DFT results

| formula | space group | case | method | remark | result |
|---|---|---|---|---|---|
| SiC | P6₃mc | primary C recoil, 4H stacking, struck atom on one of the non-equivalent sites with 4 Si first neighbours, 0 K cell of 192 atoms, knock-on direction [0.45 0.55 -1 0.12], tilted 26° from the vector to a bonded neighbour, C atom 3.0 Å ahead along the recoil line and 0.8 Å off it, individual trajectory with 51.4 eV initial kinetic energy | r2SCAN meta-GGA | not checked against measurements | highest potential energy of any trajectory frame, referenced to the ideal crystal 41.66 eV |
| RuSi | Pm3̄m | Taᵢ | optB86b-vdW on r²SCAN geometries | not checked against measurements; it pushes an atom of Si off its site | heat of solution of Ta from bulk tantalum 6.46 eV |
| InSb:Mg (F-43m, N_Mg = 2.3×10²⁰ cm⁻³, 1.56% of In sites) | - | periodic doping, neutral charge state, lattice vectors held at pristine r2SCAN+rVV10 values, SOC off | r2SCAN meta-GGA | not checked against measurements | EV − EF 0.125 eV; depth of EF below the CB edge 0.259 eV |
| H-elimination step SiH₃N(C(CH₃)(NCH₃))(CH₃)(ad) → SiH₂N(C(CH₃)(NCH₃))(CH₃)(ad) + H(ad) on the Co/Si termination of CoSi₂(110) | - | - | rev-vdW-DF2 | this method missed its lab check; it probably has a faster way to split | activation energy from the adsorbed reactant 0.17 eV; energy of the activated complex relative to the reactant in the gas phase -0.86 eV |
| clean InP(110) surface after uptake of 4.1 Br atoms/nm² | - | removal of one surface atom as PBr3(g), in-plane supercell area: 1.47 nm2 | r²SCAN+rVV10 | not checked against measurements; a rebuilt layer, which a real surface needn't reach; an upper bound | E_removal (easiest site found, any ligands from the surface) 6.63 eV |
| SrF₂ surface with (111) orientation | - | reaction Sr* + 2 F* + PEt3(g) → Sr vacancy + SrF2(PEt3)(g) at a top Sr atom (originally bonded to 7 F), in-plane supercell area: 1.29 nm2 | ωB97M-V//r²SCAN+rVV10 | not checked against measurements | net reaction energy per atom removed 6.06 eV |
| elementary step cyclo[CH₂CH₂CH₂CH₂CH₂CH₂CH₂CH]* → cyclo[CH₂CH₂CH₂CH₂CH₂CH₂CHCH]* + H* on the Pt(111) surface | - | - | optB88-vdW//rev-vdW-DF2 | the same calculation in rev-vdW-DF2 missed its lab check | activation energy from the adsorbed reactant 0.66 eV |
| decomposition of SiHF₂* into SiF₂* and H* over the Mo/Si-terminated (110) facet of MoSi₂ in its tetragonal phase | - | - | RPBE//rev-vdW-DF2 | the saddle has no imaginary mode on a rigid slab; the saddle is mainly another motion than the bond's breaking | activation energy from the adsorbed reactant 0.23 eV |
| amorphous indium gallium zinc oxide with an atomic ratio of In:Ga:Zn = 1:3:6 | - | O atom (bonded to 1 Ga and 2 Zn; 3.37 Å from the defect) at interstitial H (charge -1; as a hydroxyl; nearest metals Ga at 2.5 Å, Zn at 2.5 Å, In at 3.0 Å, In at 3.0 Å and Ga at 3.0 Å) | r2SCAN meta-GGA | not checked against measurements; a learned potential made the glass; it may ionize in a larger cell; metals trap two of the electrons, and in HSE06 such forms are almost never as stable as charge +1; without the cell's charged background, about 0.2 eV higher per unit of positive charge; with the core hole its sign may differ | initial-state O 1s core-level shift (CLS) from the mean O binding energy in the defect-free film -0.23 eV; initial-state O 1s core-level shift (CLS) from the same atom's binding energy in the pristine structure -0.04 eV |
| (2×1) dimer reconstruction of silicon (100) bearing one chemisorbed hydrogen atom on each dimer atom | - | reaction Si-H* + Pt(acac)2 → Si-Pt(acac)* + Hacac (ligand exchange on a hydrogen-ended surface), computational cell spanning 1.18 nm^2 | r²SCAN+rVV10 | - | change in outward dipole moment per cell from the pre-reaction to the post-reaction surface (any gaseous product removed) 0.40 e Å |
| H_O centre in a-In₂O₃ computed in 150-atom cells | - | - | HSE06 hybrid DFT | a learned potential made the glass; not checked against measurements; in r2SCAN it would probably ionise first at most sites | standard deviation over sites of the lowest single-hop migration barrier for H moving between metal atoms, charge state +1 0.55 eV |
| WZ AlN(0001) between (0001)-oriented ruthenium plates with no voltage across them | - | 16-cation-plane film, A3 (hcp) Ru strained to the film's in-plane lattice, idealized abrupt single-domain geometry | TASK on r²SCAN+rVV10 geometries | the same calculation in HSE06 missed its lab check; sensitive to the k-mesh | electron barrier height for polarization directed away from the interface 3.90 eV; electron SBH at the interface on the head side of the polarization vector 4.00 eV; p-type Schottky barrier with polarisation pointing away from the interface 2.11 eV; hole barrier height for polarization directed toward the interface 2.01 eV |
| AlAs | - | Ge_Al, N↑ − N↓ equivalent to 0 μB at q = +1 and 1 μB at q = 0 | HSE06 hybrid DFT | such barriers missed their lab check, and real ones can be far lower | nonradiative electron capture barrier in the Marcus approximation, charge state +1 before capture 0.00 eV |
| polar orthorhombic (Pca21) HfO₂ with Y on 12.5% of the cation sites and compensating vacancies on 3.12% of the O sites | - | (001) epitaxial film, biaxial strain of -2%, alloy modelled by one Hf₂₈Y₄O₆₂ SQS, spatially uniform switching via a tetragonal structure | r2SCAN meta-GGA | not checked against measurements | ferroelectric switching barrier 44.2 meV per formula unit; end-point energy difference of the switching path (final minus initial) at fixed dopant arrangement 38.6 meV per formula unit; ferroelectric polarization Ps along c, half of the total reversal 2P_s 40.6 μC/cm² |
| *MoO₂I₂ → *MoOI₂ + *O on CH₃*-precovered Mo(110), 7.1 CH₃* nm⁻² | - | periodic surface cell of 1.12 square nanometres | r²SCAN+rVV10//rev-vdW-DF2 | the same calculation in rev-vdW-DF2 missed its lab check on clean surfaces' barriers; the saddle has no imaginary mode on a rigid slab | activation energy from the adsorbed reactant 0.66 eV; energy of the activated complex relative to the reactant in the gas phase -3.31 eV; difference in gas-referenced transition-state energy between the covered and clean surfaces (covered − clean) 3.25 eV |
| hydroxylated β-Ga₂O₃(010) surface with 5.8 terminal and 5.8 bridging OH groups per nm² | - | Cl atom (in Cl5Si2; bonded to Si; accepting an H bond from O) of the adsorbed product of the step O-H* + Si2Cl6 → O-Si(SiCl3)Cl2* + HCl (SiCl3 = trichlorosilyl), adsorbed at a surface density of 0.73 × 10¹⁴ per cm² | r²SCAN on r²SCAN+rVV10 geometries | the product may have lower forms | Cl Bader charge (ground state) -0.74 e; Bader charge of Cl with the core hole (hole charge included) -0.01 e; ΔN_Bader of the adsorbate (core-hole state minus ground state, overestimates charge transfer) 0.15 |
| the reaction AlH(N(CH3)2)* → Al(N(CH3)2)* + H* on Al-terminated D023-ZrAl3(110) | - | - | optB88-vdW//rev-vdW-DF2 | this method puts whole depositions too far uphill | energy of reaction with all species adsorbed separately 0.37 eV |
| silanol-terminated SiO₂ (α-cristobalite, (101) face) with 4.9 single ≡Si–OH sites per nm² | - | O atom (in C3NiO3; bonded to C; one of 3 alike) of the adsorbed product of the step Ni(CO)4 → Ni(CO)3* + CO, adsorbed at a surface density of 0.61 × 10¹⁴ per cm² | r²SCAN+rVV10 | the product may have lower forms | oxygen–carbon bond length 1.15 Å; height relative to the topmost heavy atom of the surface before adsorption 1.0 Å |
| C dangling bond with three Si neighbors and an added H atom near the polar 4H-SiC/SiO₂ interface in model 4 | - | 0.9 Å deep in 4H-SiC, interface 2, C-face (0001̄) 4H-SiC/SiO₂ | HISS | one site in one model; a lower structure may be missing; the same calculation in HSE06 missed its lab check | passivation reaction energy Er w.r.t. H₂ molecules, with the Fermi energy at the centre of the 4H-SiC band gap (negative values exothermic) -2.14 eV |
| amorphous indium gallium zinc oxide with an atomic ratio of In:Ga:Zn = 2:1:3 | - | Ga atom (bonded to 4 O; 3.99 Å from the defect) at an O vacancy holding two H (charge +2; as one H on metal and a hydroxyl; the missing O was bonded to 2 In and 2 Zn; nearest metals In at 2.1 Å, In at 2.2 Å, Zn at 2.6 Å, Zn at 3.1 Å and Zn at 3.2 Å) | LAK on r²SCAN geometries | such values missed their lab check; a learned potential made the glass | ⁷¹Ga C_Q -15.6 MHz |
| Ni₂Si | Pnma | vacancy-mediated vanadium diffusion, Ni sublattice, paired with V_Ni, lattice parameters b < a < c | optB86b-vdW on r²SCAN geometries | the same calculation in r2SCAN missed its lab check | activation energy for diffusion with a frozen-in vacancy concentration 1.46 eV |
| the reaction Zr(cyclo[CCHCHCHCH])CpCl2* → ZrCpCl2* + cyclo[CCHCHCHCH]* on Si-terminated ZrSi2(021) (axes c < a < b) | - | - | optB88-vdW//rev-vdW-DF2 | this method puts whole depositions too far uphill | energy of reaction with all species adsorbed separately -0.46 eV |
| rearranged model of F-containing a-Al₂O₃ with O replaced at an areal density of 5.4 nm⁻² by 2 F per O | - | in-plane supercell area: 1.11 nm2 | r²SCAN+rVV10 | a rebuilt layer, which a real surface needn't reach; one patch of a glass that a learned potential made | mean Bader charge before the modification, lifted surface Al bonded to 1 F of the added atoms 2.62 e; mean Bader charge of lifted surface Al bonded to 1 F from the added atoms, after modification 2.63 e; mean length of the intact back bonds to F, O before the modification (lifted surface Al bonded to 1 F of the added atoms) 1.851 Å; mean length of the intact back bonds to F, O after the modification (lifted surface Al bonded to 1 F of the added atoms) 1.826 Å |
| non-crystalline Al₃O₃N | - | reaction Al-O + NH3 → Al-NH2 + H-O of one molecule with one Al-O bond, one representative 1.77 Å bond, attacked Al coordinated by 3 O and 1 N, leaving O by 3 Al at 112° and 114° to that bond | PBE0-D3(BJ) on r²SCAN+rVV10 geometries | a learned potential made the glass; the attacked bond doesn't fully break; a higher saddle may lie on the way | calculated supercell bandgap at the Γ point in the transition state 5.45 eV |
| monoclinic-phase (001) HfO₂ on top of a-SiO₂ | - | O atom (bonded to 4 Hf at 1.95 to 2.36 Å; 3.0 Å from the defect's centre; 2.7 Å into the monoclinic HfO2 from the interface) at an O vacancy (charge +2; 3.5 Å into the monoclinic HfO2 from the interface) in a stack | HSE06 hybrid DFT | one small model of the interface; atoms move off their sites; the defect has rebonded away from its first site | q_IAO(O) in the ground state -0.73 e |
| m-ZrO₂ | - | Mg_Zr-Ta_Zr associate, charge -2, spin 1/2, about C1 symmetry, nucleus: O with 3 Zr at 2.13 to 2.27 Å and 1 Ta at 2.19 Å, 2.19 Å from the atom with the most spin | r²SCAN on HSE06 geometries | in a test radical the isotropic part was over 25% off the all-electron value | Fermi contact hyperfine coupling a_iso of ¹⁷O -2.77 MHz; axial component of the ¹⁷O hyperfine tensor, (A∥ − A_iso)/2 -3.56 MHz |
| polar orthorhombic (Pca21) ZrO₂ with In on 6.25% of the cation sites and compensating vacancies on 1.56% of the O sites | - | (001)-oriented film at 0% biaxial strain, single Zr₃₀In₂O₆₃ special quasirandom structure, lowest unconstrained polarization-switching path found for 32 formula units | DFT (PBEsol) | not checked against measurements; its saddle is one of uniform reversal | ferroelectric switching barrier 30.6 meV per formula unit |
| NbSi2 | P6222 | P trapped at a vacancy of Nb, P next to 4 Nb and 9 Si, host Si displaced off the lattice sites, including the vacancy's formation, P taken from P2 gas, removed Nb referred to the pure element | PBEsol on rescaled r²SCAN geometries | not checked against measurements | solution energy without ZPE correction 2.98 eV; dissolution energy with r2SCAN zero-point correction 3.01 eV |
| Ge | - | B_Ge-Si_Ge associate, at the measured lattice, charge -1, C3v symmetry, local vibrational mode: the 3rd highest of 4, 2-fold degenerate | r2SCAN meta-GGA | - | proportion of the vibrational mode's kinetic energy localised on the silicon of the defect 0.78; squared amplitude of the normalized mass-weighted eigenvector on a Ge atom 2.45 Å from the defect Si, largest of 3 such values 0.06; squared amplitude of the normalized mass-weighted eigenvector on a Ge atom 2.45 Å from the defect Si, 2nd largest of 3 such values 0.06; 3rd highest kinetic energy distribution (KED) fraction among the 3 germanium atoms 2.45 Å from the defect's silicon 0.06 |
| amorphous In-Ga-Zn oxide (In:Ga:Zn = 1:2:1) | - | O atom (bonded to 1 Ga and 2 Zn; 2.93 Å from the defect) at an O vacancy holding two H (charge +2; as one H on metal and a hydroxyl; the missing O was bonded to 1 In, 1 Ga and 1 Zn; nearest metals Zn at 1.9 Å, Ga at 2.1 Å, In at 2.9 Å, Ga at 3.3 Å and Ga at 3.3 Å) | r2SCAN meta-GGA | not checked against measurements; a learned potential made the glass; without the cell's charged background, about 0.2 eV higher per unit of positive charge; with the core hole its sign may differ | initial-state O 1s core-level shift (CLS) from the mean O binding energy in the defect-free film 0.05 eV; initial-state O 1s core-level shift (CLS) from the same atom's binding energy in the pristine structure 0.41 eV |
| CaF2 | Fm-3m | vacancy of Ca, net spin 1 μB at charge -1 and 0 μB at charge -2 | HISS | one vibration describes it poorly; such values missed their lab check | electron–phonon coupling strength (Huang–Rhys factor) in charge state -1, from the geometry of charge state -2 42; accepting-mode phonon energy ħΩ for charge state -1, along the -1/-2 configuration coordinate 42 meV; electron–phonon coupling strength (Huang–Rhys factor) in charge state -2, from the geometry of charge state -1 120; accepting-mode phonon energy ħΩ for charge state -2, along the -1/-2 configuration coordinate 32 meV; spectral width of the emission at T = 0 K (e⁻ capture, initial q = -1) 0.98 eV |
| non-crystalline In-Ga oxide of metal composition In:Ga = 2:1 | - | In atom (bonded to 4 O; 3.56 Å from the defect) at an O vacancy with one H 2.6 Å away (charge -1; as H on metal; the missing O was bonded to 3 In and 1 Ga; the metals nearest to the vacant site are In at 1.7 Å, Ga at 2.2 Å, In at 2.2 Å, Ga at 2.5 Å and Ga at 3.5 Å) | r2SCAN meta-GGA | not checked against measurements; a learned potential made the glass; metals trap two of the electrons, and in HSE06 such forms are almost never as stable as charge +1; without the cell's charged background, about 0.2 eV higher per unit of positive charge; with the core hole its sign may differ | initial-state In 1s core-level shift (CLS) from the mean In binding energy in the defect-free film 0.46 eV; initial-state In 1s core-level shift (CLS) from the same atom's binding energy in the pristine structure 0.16 eV |